In2CCl2 in P-3m1 by GGA-PBEsol -> formation energy -0.15 eV atom⁻¹